Calculated properties

Li substituting for Au in Sr2Au (space group I4/mcm) (1 in 8) was studied in HSE06 hybrid DFT, where its DOS within ~0.4 eV of E_F equals 0.657 states/eV per atom. Within HSE06 hybrid DFT, substitutional copper on the zinc site in Au3Ag2Zn2 (space group C2/m, No. 12) (1 of 8 replaced) is found to have a DOS within ~0.4 eV of E_F of 0.215 states/eV per atom. Within HSE06 hybrid DFT, Mo substituting for Cu in L10 AuCu (space group P4/mmm) (1 in 16) is found to have a DOS within ~0.4 eV of E_F of 0.303 states/eV per atom. Within DFT-LDA, Hf substituting for U in USbTe (space group P4/nmm) (1 in 8) is found to have a DOS within ~0.4 eV of E_F of 2.097 states/eV per atom, a spin polarization ratio near the Fermi energy of 84.18 %, a net magnetic moment of the simulation cell (spin only) of 17.91 μ_B and a maximum site-projected spin moment of 2.345 μ_B. Co substituting for Rh in RhZn2Ga (space group P4/mmm) (1 in 8) was studied in r2SCAN meta-GGA, where its DOS within ~0.4 eV of E_F equals 0.398 states/eV per atom. Sr2Zn4GaSn3 (space group P-4m2, No. 115) was studied in DFT (PBEsol), where its DOS within ~0.4 eV of E_F equals 0.256 states/eV per atom. Within HSE06 hybrid DFT, substitutional germanium on the silicon site (next to 3 Fe) in Zr3FeSi3 (space group C2/m, No. 12) (1 of 18 replaced) is found to have a DOS within ~0.4 eV of E_F of 0.313 states/eV per atom. Within DFT (PBEsol), substitutional copper on the iridium site in MnFeIrAl (space group R3m, No. 160) (1 of 8 replaced) (remark: doubtful) is found to have a DOS within ~0.4 eV of E_F of 0.694 states/eV per atom, a spin polarization ratio near the Fermi energy of 1.92 %, a net magnetic moment of the simulation cell (spin only) of 1.432 μ_B and a maximum site-projected spin moment of 2.818 μ_B. Within DFT (PBEsol), TaWRu6 (space group P4/mmm, No. 123) is found to have a DOS within ~0.4 eV of E_F of 1.007 states/eV per atom. Fe3Ni5 (space group Cmmm, No. 65) was studied in DFT (PBEsol), where its DOS within ~0.4 eV of E_F equals 0.862 states/eV per atom, its spin polarization ratio near the Fermi energy equals -49.56 % and its maximum site-projected spin moment equals 2.750 μ_B. CaRuCoSi2 (space group I-4m2, No. 119) was studied in HSE12, where its DOS within ~0.4 eV of E_F equals 0.328 states/eV per atom. Within r2SCAN meta-GGA, substitutional cadmium on the indium site in Y3InO (space group Pm-3m, No. 221) (1 of 8 replaced) is found to have a DOS within ~0.4 eV of E_F of 0.555 states/eV per atom. Within r2SCAN meta-GGA, La2Pd3RuGe4 (space group P-4m2, No. 115) is found to have a DOS within ~0.4 eV of E_F of 0.466 states/eV per atom. Hg substituting for Au (next to 4 In and 4 Sb) in Au3In3BiSb2 (space group P3m1) (1 in 12) was studied in r2SCAN-L, where its DOS within ~0.4 eV of E_F equals 0.411 states/eV per atom. Be substituting for Sn in Ta3Sn (space group Pm-3n) (25% Be) was studied in HSE06 hybrid DFT (remark: doubtful: the average over energy may be far from the value at the Fermi level itself, and can even change the other way), where its DOS within ~0.4 eV of E_F equals 0.767 states/eV per atom. VAl12 (space group Im-3) was studied in DFT-LDA, where its DOS within ~0.4 eV of E_F equals 0.528 states/eV per atom. Within r2SCAN+rVV10, Mg4La2PtLi (space group Pm) is found to have a DOS within ~0.4 eV of E_F of 0.604 states/eV per atom. Sr2PtAuN (space group P4/mmm, No. 123) was studied in r2SCAN meta-GGA, where its DOS within ~0.4 eV of E_F equals 0.425 states/eV per atom. Within HISS, Mn substituting for Fe (next to 8 Fe) in Fe5Si3 (space group Im-3m) (20% Mn) is found to have a DOS within ~0.4 eV of E_F of 0.208 states/eV per atom, a spin polarization ratio near the Fermi energy of 91.75 %, a net magnetic moment of the simulation cell (spin only) of 3 μ_B and a maximum site-projected spin moment of 3.455 μ_B. Within BEEF-vdW, Au substituting for Pt (site 3 of 4) in HfPt9Sn2 (space group P4/mmm) (1 in 36) is found to have a DOS within ~0.4 eV of E_F of 0.279 states/eV per atom. Sr2Ni2SnSi3 (space group Cm) was studied in HSEsol, where its DOS within ~0.4 eV of E_F equals 0.330 states/eV per atom. Within DFT (PBEsol), a neutral Ni-on-Ga antisite (4-fold site) in Y2Ni4Ga3Si (space group P-4m2) (30-atom cell) is found to have a DOS within ~0.4 eV of E_F of 0.671 states/eV per atom. Sc3Ru2IrAl3 (space group P-62m) was studied in SOGGA, where its DOS within ~0.4 eV of E_F equals 0.647 states/eV per atom. Within r2SCAN+rVV10, substitutional manganese on the germanium site in D03 Fe3Ge (1 of 8 replaced) is found to have a DOS within ~0.4 eV of E_F of 0.755 states/eV per atom, a spin polarization ratio near the Fermi energy of -46.19 %, a net magnetic moment of the simulation cell (spin only) of 60.76 μ_B and a maximum site-projected spin moment of 3.151 μ_B. Within LAK, BaPbRu2O6 (space group P3m1, No. 156) is found to have a DOS within ~0.4 eV of E_F of 0.575 states/eV per atom. Within optB88-vdW, MgYCu (space group Pbcm, No. 57) is found to have a DOS within ~0.4 eV of E_F of 0.702 states/eV per atom. Within DFT (PBEsol), substitutional scandium on the niobium site in MgNbPd6 (space group P4/mmm, No. 123) (1 of 4 replaced) is found to have a DOS within ~0.4 eV of E_F of 0.651 states/eV per atom. A neutral Ga-on-Se antisite (next to 2 Ga and 2 In) in In3Ga3Se8 (space group R-3m) (28-atom cell) was studied in r2SCAN meta-GGA, where its DOS within ~0.4 eV of E_F equals 0.180 states/eV per atom. Sn substituting for Ti (next to 3 C and 3 N) in Ti2Mo2CN3 (space group P3m1) (1 in 8) was studied in v2-sregTM (remark: doubtful: the cells may differ in a second way, such as a distortion that only some of them made, so their differences needn't come from the stated change), where its DOS within ~0.4 eV of E_F equals 0.416 states/eV per atom, its spin polarization ratio near the Fermi energy equals 1.84 % and its net magnetic moment of the simulation cell (spin only) equals 1.045 μ_B. A neutral vacant platinum site (site 3 of 4) in Mg2RuPt9 (space group P4/mmm, No. 123) (24-atom supercell) was studied in HSE12s, where its DOS within ~0.4 eV of E_F equals 0.573 states/eV per atom. Substitutional cadmium on the gallium site (site 2 of 2) in AgGa2Se4 (space group I-4, No. 82) (1 of 10 replaced) was studied in TM, where its DOS within ~0.4 eV of E_F equals 0.649 states/eV per atom. Within r2SCAN+D3(BJ), TiSn2S2Te3Se (space group Cm, No. 8) is found to have a DOS within ~0.4 eV of E_F of 0.306 states/eV per atom and an excess enthalpy over a mechanical mixture of C2/m TiSn2S2Se4 and C2/m TiSn2S2Te4 of -3.081 meV per atom.